Calculated properties

Within rev-vdW-DF2, Pt(CH2CHCH2)2 adsorbed on Si-terminated PtSi(011) (axes b < a < c) (remark: this method missed its lab check on binding energies) is found to have a Gibbs adsorption energy within the harmonic approximation at 200 °C and 10 Pa of -2.48 eV, a Gibbs adsorption energy within the harmonic approximation at 300 °C and 10 Pa of -2.20 eV and a Gibbs adsorption energy within the harmonic approximation at 400 °C and 10 Pa of -1.92 eV.
Ru(C6H6)(tmm) adsorbed on Ru(0001) (tmm: trimethylenemethane) was studied in rev-vdW-DF2 (remark: this method missed its lab check on binding energies), where its Gibbs adsorption energy within the harmonic approximation at 200 °C and 10 Pa equals -0.52 eV, its Gibbs adsorption energy within the harmonic approximation at 300 °C and 10 Pa equals -0.26 eV and its Gibbs adsorption energy within the harmonic approximation at 400 °C and 10 Pa equals -0.01 eV.
MoO2/MoSi2(110) (tetragonal phase, Mo/Si-terminated) was studied in rev-vdW-DF2 (remark: this method missed its lab check on binding energies), where its Gibbs adsorption energy within the harmonic approximation at 200 °C and 10 Pa equals -4.08 eV, its Gibbs adsorption energy within the harmonic approximation at 300 °C and 10 Pa equals -3.80 eV and its Gibbs adsorption energy within the harmonic approximation at 400 °C and 10 Pa equals -3.52 eV.
Within r²SCAN+rVV10//rev-vdW-DF2, SiH4 adsorbed on Si-terminated Mo3Si(110) (remark: the same calculation in rev-vdW-DF2 missed its lab check on binding energies) is found to have a Gibbs adsorption energy within the harmonic approximation at 200 °C and 10 Pa of -0.33 eV, a Gibbs adsorption energy within the harmonic approximation at 300 °C and 10 Pa of -0.08 eV and a Gibbs adsorption energy within the harmonic approximation at 400 °C and 10 Pa of 0.16 eV.
AlH2(CH3)(ads) on Al3Ti(110) with Al termination was studied in r²SCAN+rVV10//rev-vdW-DF2 (remark: the same calculation in rev-vdW-DF2 missed its lab check on binding energies), where its Gibbs adsorption energy within the harmonic approximation at 200 °C and 10 Pa equals -0.88 eV, its Gibbs adsorption energy within the harmonic approximation at 300 °C and 10 Pa equals -0.61 eV and its Gibbs adsorption energy within the harmonic approximation at 400 °C and 10 Pa equals -0.34 eV.
Within r²SCAN+rVV10//rev-vdW-DF2, CH3Cl_ads on rhodium (211) (remark: the same calculation in rev-vdW-DF2 missed its lab check on binding energies; the slab's lower magnetic state isn't used) is found to have a Gibbs adsorption energy within the harmonic approximation at 200 °C and 10 Pa of 0.05 eV, a Gibbs adsorption energy within the harmonic approximation at 300 °C and 10 Pa of 0.26 eV and a Gibbs adsorption energy within the harmonic approximation at 400 °C and 10 Pa of 0.47 eV.
Al(dmap)Cl2 adsorbed on Al-terminated θ-CuAl2(001) (dmap: 1-dimethylamino-2-propoxide) was studied in rev-vdW-DF2 (remark: this method missed its lab check on binding energies), where its Gibbs adsorption energy within the harmonic approximation at 200 °C and 10 Pa equals -0.44 eV, its Gibbs adsorption energy within the harmonic approximation at 300 °C and 10 Pa equals -0.16 eV and its Gibbs adsorption energy within the harmonic approximation at 400 °C and 10 Pa equals 0.12 eV.
HI(ads) on Al3Ta(110) with Al termination was studied in r²SCAN+rVV10//rev-vdW-DF2 (remark: the same calculation in rev-vdW-DF2 missed its lab check on binding energies; some starts fell apart, so it may be short-lived), where its Gibbs adsorption energy within the harmonic approximation at 200 °C and 10 Pa equals 0.74 eV, its Gibbs adsorption energy within the harmonic approximation at 300 °C and 10 Pa equals 0.95 eV and its Gibbs adsorption energy within the harmonic approximation at 400 °C and 10 Pa equals 1.15 eV.
Rh(CH2CHCH2)(CO)2 adsorbed on Si-terminated MnP-type RhSi(011) (axes b < a < c) was studied in rev-vdW-DF2 (remark: this method missed its lab check on binding energies), where its Gibbs adsorption energy within the harmonic approximation at 200 °C and 10 Pa equals -1.28 eV, its Gibbs adsorption energy within the harmonic approximation at 300 °C and 10 Pa equals -0.96 eV and its Gibbs adsorption energy within the harmonic approximation at 400 °C and 10 Pa equals -0.65 eV.
Within r²SCAN+rVV10//rev-vdW-DF2, SiF3N(CH3)2 adsorbed on Si-terminated NbSi2(10-12) (remark: the same calculation in rev-vdW-DF2 missed its lab check on binding energies) is found to have a Gibbs adsorption energy within the harmonic approximation at 200 °C and 10 Pa of 0.71 eV, a Gibbs adsorption energy within the harmonic approximation at 300 °C and 10 Pa of 0.97 eV and a Gibbs adsorption energy within the harmonic approximation at 400 °C and 10 Pa of 1.23 eV.
Within rev-vdW-DF2, CH2CCHCCH/NiAl(110) with mixed Al/Ni termination (remark: this method missed its lab check on binding energies) is found to have a Gibbs adsorption energy within the harmonic approximation at 200 °C and 10 Pa of -1.42 eV, a Gibbs adsorption energy within the harmonic approximation at 300 °C and 10 Pa of -1.10 eV and a Gibbs adsorption energy within the harmonic approximation at 400 °C and 10 Pa of -0.78 eV.
CO/CoSi2(110) with mixed Co/Si termination was studied in rev-vdW-DF2 (remark: this method missed its lab check on binding energies), where its Gibbs adsorption energy within the harmonic approximation at 200 °C and 10 Pa equals -0.56 eV, its Gibbs adsorption energy within the harmonic approximation at 300 °C and 10 Pa equals -0.33 eV and its Gibbs adsorption energy within the harmonic approximation at 400 °C and 10 Pa equals -0.11 eV.
Within optB88-vdW//rev-vdW-DF2, MoF4_ads on molybdenum (110) (remark: the same calculation in rev-vdW-DF2 missed its lab check on binding energies) is found to have a Gibbs adsorption energy within the harmonic approximation at 200 °C and 10 Pa of -2.82 eV, a Gibbs adsorption energy within the harmonic approximation at 300 °C and 10 Pa of -2.51 eV and a Gibbs adsorption energy within the harmonic approximation at 400 °C and 10 Pa of -2.21 eV.
Hf(N(CH3)2)4* on Hf/N-terminated HfN(100) was studied in optB88-vdW//rev-vdW-DF2 (remark: the same calculation in rev-vdW-DF2 missed its lab check on binding energies; the program warned about an electronic state), where its Gibbs adsorption energy within the harmonic approximation at 200 °C and 10 Pa equals -1.57 eV, its Gibbs adsorption energy within the harmonic approximation at 300 °C and 10 Pa equals -1.18 eV and its Gibbs adsorption energy within the harmonic approximation at 400 °C and 10 Pa equals -0.80 eV.
Within r²SCAN+rVV10//rev-vdW-DF2, SiCl3F(ads) on NiSi2(111) with Si termination (remark: the same calculation in rev-vdW-DF2 missed its lab check on binding energies) is found to have a Gibbs adsorption energy within the harmonic approximation at 200 °C and 10 Pa of 0.80 eV, a Gibbs adsorption energy within the harmonic approximation at 300 °C and 10 Pa of 1.04 eV and a Gibbs adsorption energy within the harmonic approximation at 400 °C and 10 Pa of 1.27 eV.
NO/NiSi(111) with mixed Ni/Si termination was studied in RPBE//rev-vdW-DF2 (remark: the same calculation in rev-vdW-DF2 missed its lab check on binding energies), where its Gibbs adsorption energy within the harmonic approximation at 200 °C and 10 Pa equals -0.62 eV, its Gibbs adsorption energy within the harmonic approximation at 300 °C and 10 Pa equals -0.36 eV and its Gibbs adsorption energy within the harmonic approximation at 400 °C and 10 Pa equals -0.09 eV.